{"compound": "Ti2Pt2S3Se5", "space_group": "Pm, No. 6", "method": "rVV10", "shortest S–X distance (X in the first shell) [Å]": 2.446, "d_max from S to its first coordination shell [Å]": 2.456}
{"compound": "Cd3HgSTe3", "space_group": "Pm", "method": "HSE", "shortest S–X distance (X in the first shell) [Å]": 2.578, "d_max from S to its first coordination shell [Å]": 2.639}
{"compound": "PbS (lead(II) sulfide)", "space_group": "P2_1/m, No. 11", "method": "r²SCAN", "shortest S–X distance (X in the first shell) [Å]": 2.699, "d_max from S to its first coordination shell [Å]": 3.333}
{"compound": "PbSnSSe", "space_group": "P2/m", "method": "r²SCAN", "shortest S–X distance (X in the first shell) [Å]": 2.965, "d_max from S to its first coordination shell [Å]": 3.036}
{"compound": "ZrS2Br2", "space_group": "C2/m", "method": "HSE06+D3", "shortest S–X distance (X in the first shell) [Å]": 2.037, "d_max from S to its first coordination shell [Å]": 2.037}
{"compound": "Cu2Ga2Se3S", "space_group": "C2, No. 5", "method": "HSE", "shortest S–X distance (X in the first shell) [Å]": 2.306}
{"compound": "Cu4Zr2Se3S3", "space_group": "Cm", "method": "r²SCAN", "shortest S–X distance (X in the first shell) [Å]": 2.250, "d_max from S to its first coordination shell [Å]": 2.812}
{"compound": "HfZrS4", "space_group": "C2/m, No. 12", "method": "r²SCAN+D3(BJ)", "shortest S–X distance (X in the first shell) [Å]": 2.534, "d_max from S to its first coordination shell [Å]": 2.563}